{"formula": "Mn2ZrNbO8", "sg": "Cmmm", "xc": "r2SCAN+U", "luminous transmittance T_lum for a 10 nm thin film [%]": 73, "hyperbolic bandwidth [eV]": 1.18, "average interband ε₂ between 800 and 2500 nm": 0.06}
{"formula": "La5Sb4Te", "sg": "Immm", "xc": "r2SCAN+rVV10", "luminous transmittance T_lum for a 10 nm thin film [%]": 39, "hyperbolic bandwidth [eV]": 0.00, "average interband ε₂ between 800 and 2500 nm": 1.8}
{"formula": "NiTeSe", "sg": "Cm", "xc": "r2SCAN+rVV10", "luminous transmittance T_lum for a 10 nm thin film [%]": 24, "hyperbolic bandwidth [eV]": 0.00, "average interband ε₂ between 800 and 2500 nm": 37}
{"formula": "Hg2HfCl5", "sg": "P-1", "xc": "r2SCAN+rVV10", "luminous transmittance T_lum for a 10 nm thin film [%]": 90, "hyperbolic bandwidth [eV]": 1.50, "average interband ε₂ between 800 and 2500 nm": 0.00}
{"formula": "Rb", "sg": "I4/mmm", "xc": "r2SCAN", "luminous transmittance T_lum for a 10 nm thin film [%]": 94, "hyperbolic bandwidth [eV]": 0.00, "average interband ε₂ between 800 and 2500 nm": 0.15}
{"formula": "Ba3AgTe2O9", "sg": "P-3m1", "xc": "r2SCAN", "luminous transmittance T_lum for a 10 nm thin film [%]": 77, "hyperbolic bandwidth [eV]": 0.48, "average interband ε₂ between 800 and 2500 nm": 0.21}
{"formula": "Sr2Zn3Al", "sg": "Fmmm", "xc": "r2SCAN", "luminous transmittance T_lum for a 10 nm thin film [%]": 59, "hyperbolic bandwidth [eV]": 0.00, "average interband ε₂ between 800 and 2500 nm": 32}
{"formula": "CaLaAu2Zn2", "sg": "P-3m1", "xc": "r2SCAN", "luminous transmittance T_lum for a 10 nm thin film [%]": 40, "hyperbolic bandwidth [eV]": 0.00, "average interband ε₂ between 800 and 2500 nm": 36}